Computed values

CoPd3 (space group P4/mmm) by HSE06 hybrid DFT → volume per atom 14.6 Å^3/atom